cesium silver bismuth bromide (Cs$_2$AgBiBr$_6$) (space group Fm$\bar{3}$m) | r²SCAN | formation energy per atom: -1.31 eV atom⁻¹
tantalum niobium boride (TaNbB$_4$) (space group P6/mmm) | PBE | formation energy per atom: -0.69 eV atom⁻¹
Fe2Co3 (space group R-3m) | r²SCAN | formation energy per atom: -0.15 eV atom⁻¹
rubidium silver telluride (RbAg$_3$Te$_2$) (space group C2/m) | r²SCAN | formation energy per atom: -0.47 eV atom⁻¹
sodium nickel oxide (Na$_2$NiO$_3$) (space group C2/m) | PBE | formation energy per atom: -1.16 eV atom⁻¹
Ir$_2$SiS$_3$ (space group P2$_1$) | r2SCAN+rVV10 | formation energy per atom: -0.63 eV atom⁻¹
goethite (FeO(OH)) (space group Pnma) | r²SCAN | formation energy per atom: -1.45 eV atom⁻¹ [experiment: formation enthalpy -133.6 kcal/mol (α, goethite)]
vanadium boride (VB$_2$) (space group I4$_1$/amd) | PBE | formation energy per atom: -0.73 eV atom⁻¹ [experiment: VB2 (P6/mmm): formation enthalpy -203.76 kJ/mol (298 K)]
titanium platinum germanide (Ti$_6$PtGe) (space group F4$_1$32) | r²SCAN | formation energy per atom: -0.59 eV atom⁻¹
U3B2N2 (space group P-6m2) | r²SCAN | formation energy per atom: -1.03 eV atom⁻¹
barium zinc fluoride (Ba$_2$ZnF$_6$) (space group P$\bar{3}$m1) | PBE | formation energy per atom: -3.33 eV atom⁻¹
LaOS (space group Cmce) | vdW-DF-cx | formation energy per atom: -2.76 eV atom⁻¹